Simulation summary

compound & space group & functional & E_form [eV/atom] \\
\hline
tetragonal EuGe3Ir & I4mm & revPBE+D3 & -0.66 \\
D022 Al3Nb & - & PET-MAD (a learned potential that was trained on r2SCAN), at its own relaxed structure and not DFT's & -0.47 \\